Computed values

Within PBEsol, indium aluminum tungsten oxide (InAlWO6) in P-31c ((11-20)-plane biaxial strain: -2.4%) is found to have an E_strain of 12.91 meV/atom and a half-trace of the in-plane stress tensor (compression negative) of -7.690 GPa.

Within MACE-MPA-0 (machine-learned potential), strontium chromium oxide (Sr3Cr2O8) in R-3m (-0.75% axial strain in the [0001] direction) is found to have an E_strain of 0.307 meV/atom and an axial stress under uniaxial loading (tensile positive) of -0.911 GPa.

the Ag-In-Ga compound AgInGa5 in P4/mmm (ε_biax = +2.4% in the (110) plane, all other strains zero) was studied in r2SCAN (remark: doubtful), where its E_strain equals 5.959 meV/atom.

Within rev-vdW-DF2, ZrSnPt2Se8 in P1 (-2% biaxial strain in the (001) plane) is found to have an E_strain of 5.439 meV/atom and a half-trace of the in-plane stress tensor (compression negative) of -1.778 GPa.

Within vdW-DF-C09, potassium niobium oxide (KNbO3) in Pm-3m (+2% axial strain in the [001] direction) is found to have an E_strain of 5.854 meV/atom and an axial stress under uniaxial loading (tensile positive) of 7.257 GPa.

iron aluminum indium silicide (Fe3AlInSi3) in P-1 ((001)-plane biaxial strain: -2%) was studied in HSE06 (remark: doubtful: two programs disagree under PBEsol), where its E_strain equals 12.85 meV/atom.

Within PET-OMat-S (machine-learned potential), Hf4TiNbN6 in P3m1 (+5.4% shear strain between [0001] and [1-100]) is found to have an E_strain of 18.44 meV/atom and a shear stress τ of 9.917 GPa.

Hf2SnS4Se2 in P3m1 (ε_biax = +1.5% in the (0001) plane, all other strains zero) was studied in SevenNet-l3i5+D3(BJ) (machine-learned potential), where its E_strain equals 4.886 meV/atom and its half-trace of the in-plane stress tensor (compression negative) equals 2.194 GPa.

PbSi6CGe6 in Cm ((001)-plane biaxial strain: +1%) was studied in BEEF-vdW, where its E_strain equals 1.954 meV/atom and its half-trace of the in-plane stress tensor (compression negative) equals 1.531 GPa.

Within PET-MAD-S 1.6+D3(BJ) (machine-learned potential), XeF4 in I4/m (strained +1.5% in shear between [001] and [110]) is found to have an E_strain of -0.061 meV/atom and a shear stress τ of -0.021 GPa.

InGaB4As6 in Cm (-3% axial strain in the [001] direction) was studied in PBEsol, where its E_strain equals 9.515 meV/atom and its axial stress under uniaxial loading (tensile positive) equals -5.947 GPa.

strontium tin oxide (SrSnO3) in Imma ((100)-plane biaxial strain: +1%) was studied in rigid-ion Morse (force field), where its E_strain equals 2.467 meV/atom and its half-trace of the in-plane stress tensor (compression negative) equals 2.912 GPa.